First-principles data

SevenNet-l3i5 (machine-learned potential) gives Pb2ZnReO6 in Fm-3m a longitudinal speed of sound in a polycrystal of 4.297 km/s, a transverse speed of sound in a polycrystal of 1.932 km/s and an elastic Debye temperature of 274.9 K.